| Compound | Space group | System | Functional | Result |
|---|---|---|---|---|
| TiBeZnSr4BaN6 | P4/nmm | - | r2SCAN | energy of formation -1.03 eV/atom |
| HoPdSb | F-43m | - | r2SCANh | volume 23.1 Å³/atom |
| SnPO4 | C2/m | - | HSE06 | energy of formation -1.99 eV/atom |
| potassium platinum silicide (KPt4Si4) | I422 | - | r2SCAN | energy of formation -0.55 eV/atom |
| KNaLi2Ge12P12 | Pm | - | r2SCAN+rVV10 | net moment 0.00 μB/atom |
| scandium titanium nitride (ScTiN2) | P63/mmc | (10-10) slab | RPBE | adsorption energy of H by RPBE -0.35 eV |
| intermetallic LiRh6In5 | C2/m | - | r2SCAN | volume 15.9 Å³/atom |
| CaY2Co2Si3O12 | I41/acd | - | r2SCAN+U | volume 11.1 Å³/atom |
| strontium bismuth oxide (Sr3Bi4O13) | R3m | - | vdW-DF-cx | volume 16.6 Å³/atom |
| α-V2O5 | Pmmn | - | G0W0@r2SCAN | calculated least direct gap by G0W0 with spin-orbit coupling 3.83 eV; calculated excess of the least direct gap over the band gap by G0W0 with spin-orbit coupling 0.28 eV |
| intermetallic BaPtAl | P4/nmm | - | r2SCAN | density 6.83 g/cm³; energy above competing phases 24 meV/atom; cohesive energy 4.67 eV/atom; states at Fermi level 0.66 per eV per atom |
| potassium barium oxide (K2BaO2) | P-3m1 | - | HSE06 | calculated band gap 3.76 eV |